TiNb3CN3 (space group R3m) (-4.5% biaxial strain in the (10-10) plane) was studied in PET-MAD-S 1.6 (machine-learned potential), where its cell volume per atom equals 10.2 A^3/atom.